DFT results

According to r2SCAN+rVV10, KCuTiTe<sub>3</sub> in #63 (wavelength: 633, thickness: 10) has a reflectance R at λ = 633 nm of 39 %, a quasi-static Q<sub>LSPR</sub> (−ε<sub>1</sub>/ε<sub>2</sub>) at 633 nm of 0.00, a CIELAB lightness of 61, an a* of 13, a b* of 1 and a CIELAB chroma of 13.